Computed values

We ran PBEsol on r²SCAN geometries on the recoil ejection of H2O from the surface of reconstructed a-SiO$_2$ surface with OH, further modified with 4.1 HF per nm² (kick along the outward normal to the group H2O as a whole, which has no covalent bonds to the surface and whose H is outermost, 1.45 nm² cell at 0 K) (remark: not checked against measurements; a learned potential made the glass) and found that its frozen-atom removal energy (to take neutral H2O far away with every atom frozen) is 0.85 eV.
We ran DD-RSH-CAM on a Br atom occupying a N lattice site in indium mononitride and found that its distance from the Br atom to its nearest neighbour, In (charge +2) is 2.64 Å and its displacement of the Br atom from the lattice site (charge +2) is 0.13 Å.
We ran binary-encounter-Bethe (BEB) theory on G0W0 levels//ωB97X-D3(BJ) on gaseous Ti(iPr)(OMe)3 (name: isopropyltrimethoxotitanium) (remark: not checked against measurements) and found that its total electron-impact ionization cross section at 70 eV is 28.1 Å², its total electron-impact ionization cross section at 100 eV is 27.7 Å², its total electron-impact ionization cross section at 200 eV is 22.4 Å², its total electron-impact ionization cross section at 500 eV is 13.4 Å² and its total electron-impact ionization cross section at 1000 eV is 8.15 Å².
When lithium and phosphorus co-doped zinc blende AlN, 12.5 at.% Li and 12.5 at.% P on the cation sublattice (stress-free, one quasi-random Al36Li6P6N48 cell) is calculated with HSE06 on r²SCAN+rVV10 geometries (remark: not checked against measurements), the energy relative to the wurtzite phase is -87.3 meV per formula unit.
We ran r²SCAN with a full core hole on an O atom (neighbours Ga at 1.81 Å (which has 4 O), In at 2.08 Å (5 O), In at 2.26 Å (5 O); 2.54 Å from the defect) at an O vacancy (charge 0; the missing O was bonded to 2 In and 1 Ga; nearest metals Ga at 1.5 Å, In at 1.8 Å, In at 2.3 Å, Ga at 3.4 Å and Ga at 3.4 Å) in amorphous In-Ga mixed oxide with a molar In-to-Ga ratio of 1:2 (1 eV broadening, energy scale calibrated to ZnO's measured peak) (remark: not checked against measurements; a learned potential made the glass) and found that its peak cross-section of the O K-edge absorption (1st of 3 peaks) is 1.01 Mb, its peak cross-section of the O K-edge absorption (2nd of 3 peaks) is 0.72 Mb and its peak cross-section of the O K-edge absorption (3rd of 3 peaks) is 0.54 Mb.
We ran DFT (PBEsol) on GaN in the flat-layer P6_3/mmc-type hexagonal structure (planarity imposed), 33.3% of cation sites occupied by Gd (clamped to the wurtzite phase's (0001) plane at -1% biaxial strain, one quasi-random Ga32Gd16N48 cell) (remark: not checked against measurements) and found that its lattice constant a is 3.371 Å and its lattice constant c is 5.525 Å.
When gaseous CF3CF2CH3 (name: 1,1,1,2,2-pentafluoropropane) is calculated with G0W0@ωB97X-D3(BJ)//ωB97X-D3(BJ), the binding energy of occupied level 7 (counted from the highest, with levels of like energy grouped) is 17.3 eV, the binding energy of occupied level 8 (counted from the highest, with levels of like energy grouped) is 18.4 eV and the binding energy of occupied level 9 (counted from the highest, with levels of like energy grouped) is 19.5 eV.
We ran ωB97X-D3(BJ) on the gas-phase ligand-exchange reaction RuCl4 + Al(C2H5)3 → Ru(C2H5)Cl3 + Al(C2H5)2Cl (remark: a ground state's spin is unsure) and found that its Ru-Cl distance (reacting bond in the first reactant) is 2.16 Å, its Ru-Cl Mayer bond order (reacting bond in the first reactant) is 1.10 and its Hirshfeld charge on the Ru in the first reactant is 0.51 e.
We ran PBE0-D3(BJ)/SMD//B3LYP-D4 on Si-H bond oxidation by HO$_2$⁻ in water (Si cluster model Si(SiH$_3$)$_3$-H) (1 further explicit water, etchant at 1 mol/L, multistep oxidation) (remark: this method missed its lab check; in ωB97M-V/SMD it lies below a neighboring minimum, so is no barrier from that side; with so few waters the separated reactants lie too high, so the etchant seems too reactive) and found that its Gibbs energy of the first transition state relative to the separated reactants (Si-O forms, 25 °C) is 32.5 kJ/mol.
We ran hybrid DFT (HSE06) on an O vacancy with added F near the interface of orthorhombic Hf0.5Zr0.5O2(100) on amorphous SiO2 (5.7 Å into the amorphous SiO2 from interface 1) (remark: one site in one model) and found that its net spin moment (charge state +1) is 0.00 μB, its length of the F atom's shortest bond, to Si (charge state +1) is 1.751 Å and its intrinsic atomic orbital (IAO) charge of the F atom (charge state +1) is -0.46 e.
When V_O + 2 H near the a-HfO$_2$/a-InGa$_3$Zn$_2$O$_8$ interface (0.7 Å into the amorphous InGa3Zn2O8 from interface 1) is calculated with DFT (r2SCAN) (remark: one site in one model; a nearby site is lower; a lower state of another sort isn't counted; a lower structure may be missing; the passivant doesn't stay bonded at the defect; includes a wider rearrangement of the stack; not checked against measurements), the binding energy (positive if bound) relative to 2 free H atoms (Fermi level at the VBM of amorphous InGa3Zn2O8) is 8.93 eV, the binding energy (positive if bound) relative to 2 free H atoms (Fermi level at mid-gap of amorphous InGa3Zn2O8) is 7.22 eV and the binding energy (positive if bound) relative to 2 free H atoms (Fermi level at the CBM of amorphous InGa3Zn2O8) is 5.51 eV.
We ran optB88-vdW//rev-vdW-DF2 on *Al(CH$_3$)$_3$ decomposition to *Al(CH$_3$)$_2$ + *CH$_3$ over the Al-terminated (110) facet of Al$_3$Ti already covered by 8.6 Br adatoms per nm² (1.4 nm² cell) (remark: the same calculation in rev-vdW-DF2 missed its lab check on clean surfaces' barriers; the surface itself rearranges; the layer rearranges into a lower form than its reference; an adsorbed state may be short-lived; it may split as it lands; the layer has a lower arrangement that the search missed; counts from the reactant's rearranged layer; the top may be too high, as its layer is in a higher form than the reactant's; may include a further rebuilding of the surface) and found that its activation barrier from the adsorbed reactant is 0.77 eV.
When 2H-MoSe$_2$ (space group P63/mmc) with Si replacing 2.08% of the Se atoms (6.7×10²⁰ cm⁻³) (bulk layered crystal, periodic array of neutral dopants, at the undoped r2SCAN+rVV10 lattice, no spin-orbit coupling) is calculated with LAK on r²SCAN+rVV10 geometries (remark: not checked against measurements; one dopant per cell can't show mixed charge states), the number of free carriers per dopant in the host's bands is 0.00.
When a B atom (in BCl; bonded to Cl, and to 2 O of the surface) of the adsorbed product of the step O-H* + O-BCl2* → (O)2BCl* + HCl (earlier: BCl3 binds at O-H and loses Cl as HCl) on amorphous InGaZnO$_4$ with a surface OH density of 6.9 nm⁻² (coverage 0.86 per nm²) is calculated with PBEsol ΔSCF on r²SCAN+rVV10 geometries (remark: not checked against measurements; one small patch, and a learned potential made the glass; the surface is metastable, as it has a lower form; the product may have lower forms), the core-level B 1s binding-energy shift (relative to B bonded to 3 Cl in gaseous BCl3) is -3.30 eV.
We ran DFT (LDA) on rutile TiO2 with 3 Ta for Ti and 1 Li for Ti in 16 formula units (lowest arrangement found, stress-free, space group Cm, the ideal rutile cell's axes a ≤ b, single domain at 0 K and fixed strain) (remark: the same calculation in r2SCAN+rVV10 missed its lab check; the rutile cell can't hold a distortion that may lower it; functionals disagree on how polar it is; the cell is polar, so this may be a frozen ferroelectric's response; undoped rutile TiO2 comes out much too soft) and found that its lowest principal static permittivity is 115, its middle principal static permittivity is 188 and its highest principal static permittivity is 600.
We ran HSE06 at r²SCAN's lattice on the As–Cl complex ($\mathrm{As_{Si}}$–$\mathrm{Cl_{C}}$) in 4H-carborundum (4H polytype, charge +2, Cs symmetry, atom: the defect's Cl, with 3 Si and 1 As as neighbours) and found that its single-atom (Einstein) wavenumber (stiffest axis, with all other atoms held) is 303 cm-1.
We ran optB88-vdW on rev-vdW-DF2 geometries on an ordered monolayer of the amine C6H7N (R-NH2 → RNH2*, R = phenyl) on uncoated NiAl(110) substrate (4.33 molecules per nm², 2 per cell) (remark: this kind of calculation missed its lab check; such changes were mostly too negative; noisy by about 0.05 eV) and found that its change in work function on coating is -2.12 eV.
We ran PBEsol on r²SCAN geometries on Ir diffusion by exchange with a vacancy in tungsten monocarbide [P$\bar{6}$m2, No. 187] (on W's site, paired with a vacancy of W) (remark: not checked against measurements; activation energies built on it missed their lab check) and found that its migration barrier (within the (001) plane) is 4.38 eV, its upper bound on the migration barrier (in all three dimensions) is 4.45 eV and its top of the highest hop in which the guest moves (above the lowest guest-vacancy pair) is 4.38 eV.
When interstitial O in amorphous In-Ga-Zn oxide (In:Ga:Zn = 2:1:2) (at a site where it rests at charge 0 as a peroxide ion, with O bonded to Zn at 1.99 Å, Zn at 2.05 Å, and O bonded to Ga at 2.10 Å, In at 2.24 Å, Zn at 2.25 Å) is calculated with DFT (r2SCAN) (remark: a learned potential made the glass; not checked against measurements, and a related check on crystals missed; a single hole may be bound too weakly; one site in one model), the effective correlation energy U is -0.31 eV.
We ran DFT (r2SCAN) on a Ga atom (bonded to 4 O; to 5 O without the defect; 2.44 Å from the defect) at interstitial H (charge +1; as a hydroxyl; nearest metals Ga at 2.4 Å, Ga at 2.6 Å, Zn at 2.6 Å, Ga at 2.6 Å and Zn at 3.2 Å) in amorphous Ga-Zn oxide (Ga:Zn = 2:1) (remark: such values missed their lab check; a learned potential made the glass) and found that its quadrupole coupling C_Q of ⁷¹Ga is -8.5 MHz and its field-gradient asymmetry η is 0.88.
We ran hybrid DFT (HSE06) on an Y atom occupying a Hf lattice site in ordered Hf$_{0.5}$Zr$_{0.5}$O$_2$ [Pc, No. 7] (polar orthorhombic phase, Hf and Zr in alternate (001) planes, charge +1, spin 1, about C1 symmetry, nucleus: O with 2 Zr at 2.06 to 2.36 Å, 1 Hf at 2.17 Å and 1 O at 2.29 Å, 2.8 Å from the atom with the most spin) (remark: a lower, rearranged state exists; the defect's images may have set the spin's place) and found that its isotropic ¹⁷O hyperfine coupling a is -24.2 MHz, its axial ¹⁷O hyperfine coupling b (A∥ = a + 2b) is -32.5 MHz, its quadrupole coupling eQVzz/h of ¹⁷O is -6.83 MHz, its field-gradient asymmetry η is 0.32, its net spin on the atom (in its Voronoi cell) is 0.403 electrons and its net s spin on the atom (in its PAW sphere) is 0.009 electrons.
We ran r²SCAN+rVV10//rev-vdW-DF2 on Rh(C2H4)2Cp adsorbed on Rh(211) precovered with 7.9 NH per nm² (1.78 nm² cell) (remark: the same calculation in rev-vdW-DF2 missed its lab check on clean surfaces; the slab's lower magnetic state isn't used) and found that its formation energy (against Rh(C2H4)2Cp(g)) is -1.07 eV.
When a freestanding ($\bar{1}$11)-oriented monoclinic ZrO$_2$ (P21/c) thin film with a thickness of 6 cation layers (bare, doped with 2 Ga for Zr and 1 O vacancy per 44 Å² cell, dopants in the second cation layer) is calculated with PBEsol on r²SCAN+rVV10 geometries (remark: the same calculation in r2SCAN+rVV10 missed its lab check), the segregation energy from the film's middle (negative if favorable) is -0.263 eV per Ga.
When the removal of one surface atom as YBr3(g) on initially clean bixbyite Y$_2$O$_3$(111) with 3.1 O atoms per nm² each replaced by 2 Br (1.94 nm² cell) is calculated with r²SCAN+rVV10 (remark: not checked against measurements; a rebuilt layer, which a real surface needn't reach; an upper bound), the removal energy (at the easiest site found, with any ligands taken from the surface) is 7.49 eV.